{"compound": "Ni3C", "space_group": "P6322", "method": "r2SCAN meta-GGA", "volume per atom [Å³/atom]": 9.6}
{"compound": "Ti₂Co₄CuRh", "space_group": "#123", "system": "1/1 superlattice", "method": "TM", "D(E) averaged from about 0.4 eV below to about 0.4 eV above EF [states/eV per atom]": 0.925, "spin polarisation of the electronic states near the Fermi level [%]": -40.71, "highest spin moment of any atom [Bohr magnetons]": 0.900}